Calculated properties

According to PBEsol, a (111)-oriented surface of gray tin (tin) (3.8 Å film with H-terminated surfaces) has a CBM depth below vacuum of 4.24 eV.

According to PBEsol+D3, monoclinic In<sub>3</sub>Se<sub>2</sub>S in Cm has a calculated smallest valence-to-conduction band gap at the same k-point of 0.332 eV.

According to PBE, C<sub>N</sub> in hexagonal HfMoN<sub>2</sub> in P-6m2 (C doping level: 5.56%) has a near-Fermi-level density of states (DOS, window half-width ≈ 0.4 eV) of 0.557 states/eV per atom.

At the PBE+rVV10L level, bcc iron in Im-3m shows a magnetic moment per atom of 2.17 μB/atom. Experimentally, it has a saturation moment per atom of 2.21 μB (0 K).